According to r2SCAN, La4HfN5 (#79) has a mean net atomic charge of La from Bader analysis of 1.72 e, a mean net atomic charge of Hf from Bader analysis of 2.24 e and a mean net atomic charge of N from Bader analysis of -1.83 e.